DFT results

We ran r²SCAN on CoAgS2 (P63/mmc, hexagonal) (at 300 K) and found that its phonon frequency at which cumulative κ_lat reaches 50% of the total is 114 cm^-1 and its phonon frequency at which cumulative κ_lat reaches 90% of the total is 230 cm^-1.